First-principles data

With PBE, we obtain for Ag on 1-plane AlP on GaP(110) an n-type SBH of 1.72 eV, a base-10 logarithm of the density of mid-gap states of 13.96 per eV and cm², a work per unit area to separate the interface into two free surfaces of 1.45 J m⁻² and a Fermi-level pinning slope S of 0.11.

With r2SCAN meta-GGA, we obtain for Ni2Ga2Si (space group P3m1, trigonal) a D_calc of 7.21 g/cm3, an energy relative to the most stable decomposition products of 42 meV/atom, an E_coh per atom of 4.31 eV/atom and a density of states at the Fermi level of 0.22 per eV per atom.

Calculations on a hydrogen interstitial defect (H_i) in K3BiO4 (space group P2/c, monoclinic) with r2SCAN+rVV10, against HSE06's band edges yield a donor depth below E_c of 0.74 eV and a depth of the deepest CTL from the closest band edge of 0.74 eV.

With r2SCAN meta-GGA, we obtain for LiMgFe4P4 (space group P-3m1) a magnetization M of 0.00 Bohr magnetons per atom.

Calculations on the Si supercell containing 3 additional H (structure 379716) with r2SCAN meta-GGA yield a net change in energy since the start of -0.56 eV.

With r2SCAN meta-GGA, we obtain for HfO2: monoclinic HfO2 with 1 Mg and 1 O added, in charge state +2, structure da0940 a net change in energy since the start of -0.01 eV.

Calculations on interstitial He in Y3Nb2Si3 (space group P63/mcm) with DFT (PBE) yield an E_b of one added He atom of -1.44 eV, a change in cell volume induced by one extra helium atom of 6.0 Å³ and a net cell magnetic moment change ΔM for one added He atom of 0.00 μ_B.

With the study of a defect (r2SCAN, against HSE06's band edges, with one trapped carrier's self-interaction removed), we obtain for calcium substituting for praseodymium (CaPr) in Pr2SiO4(CN2) (space group P-1, triclinic) a classical carrier capture barrier ΔE_b of 3.55 eV, a peak position of the acceptor luminescence band of 3.37 eV and a defect formation enthalpy at mid-gap E_F under the growth conditions most favourable to the defect of 1.24 eV.

With r2SCAN+rVV10, we obtain for the (01-12) surface of LiAuF6 (space group R-3) a VBM depth below vacuum (semi-local functional) of 9.99 eV and an EA (semi-local DFT) of 7.37 eV.

Calculations on LaTcSi (space group P4/nmm, tetragonal) with r2SCAN meta-GGA yield a D_calc of 6.68 g/cm3, an energy relative to the most stable decomposition products of -18 meV/atom, an E_coh per atom of 5.58 eV/atom and a density of states at the Fermi level of 0.54 per eV per atom.

Calculations on Bi2CoAlO6 (space group R3, rhombohedral) with r2SCAN+U yield a D_calc of 9.01 g/cm3 and an energy relative to the most stable decomposition products of 89 meV/atom.

Calculations on CAN-type SiO2 at 445 K and 3 bar with PBE-D3(BJ) yield a framework energy relative to the quartz phase of 10.4 kJ/mol per T.

With BEEF-vdW against the same mixture, we obtain for LuI2 (space group P-3m1, trigonal) (compare: mixture) a BEEF-vdW energy relative to the mixture of competing phases of 206 meV/atom.

Calculations on a (111) slab of BaIr2 (space group Fd-3m, cubic) (another termination) with DFT (PBE) yield a γ_surf of 0.78 J m⁻².

Calculations on KPdGe (space group C2/m, monoclinic) with r2SCAN+rVV10 yield an average volume per atom of 25.0 Å³ per atom.

With effective-mass theory with HSE06 parameters and dopant level, we obtain for Al-doped Si with a dopant concentration of 9×10¹⁴/cm³ and +0.36% strain (remark: the next with an even envelope) an energy difference between the ground state and the next level of 26.3 meV.